1. Zn4Hg4TeSSe6 [Pm]: r²SCAN D_calc 6.710 g cm⁻³, avg. NN distance rNN 2.516 Å, a-axis length 7.240 Å, b lattice parameter 4.178 Å, cell parameter along the c axis 14.09 Å, β (conventional cell) 99.78 degrees
2. Sn2HfSiO6 [R3, no. 146], isolated sheet, 3L: HSE06 (remark: doubtful) ionisation energy 5.01 eV
3. Nb6Mo5Ru(001) surface [Immm, no. 71], slab thickness = 20.3 Å: r²SCAN avg. NN distance rNN 2.742 Å, separation of the film's two opposite outermost atomic planes 18.02 Å, minimum atomic pair distance r_min 2.692 Å
4. Bi3O4Br [P4/mmm, no. 123], neutral bismuth vacancy (VBi) (8-fold site), 32 atoms per supercell: HSE06 theoretical energy gap between occupied and unoccupied states 0.000 eV
5. Sc4Pt2AuAg [R-3m], neutral H interstitial, 32-atom cell: SOGGA density of states N(E) averaged over approximately EF ± 0.4 eV 0.721 states/eV per atom
6. Y2AgAl8 [P4/mmm, no. 123]: r²SCAN density of states N(E) averaged over approximately EF ± 0.4 eV 0.322 states/eV per atom
7. HgBiAs(11-20) surface [P3m1, no. 156], slab thickness = 8.2 Å: HSE06 (remark: doubtful: this k-mesh is coarse for a metal) ionisation energy 4.66 eV
8. HoAu2 [I4/mmm], (100) surface, 3.7 Å film: r²SCAN total magnetic moment per atom 1.24 μB per atom
9. Pb5S4Se(110) surface [I4/m, no. 87], slab thickness = 13.3 Å: r²SCAN ionisation energy 4.73 eV
10. YCuBi2(100) surface [P4/nmm, no. 129], slab thickness = 9.0 Å: HSE06 density of states N(E) averaged over approximately EF ± 0.2 eV 0.341 states/eV per atom
11. monoclinic GeO2(001) surface, slab thickness = 9.6 Å: HSE06 EA 4.77 eV
12. Mg8Ag2In(010) surface [Imm2, no. 44], slab thickness = 7.1 Å: PBEsol density of states N(E) averaged over approximately EF ± 0.2 eV 0.361 states/eV per atom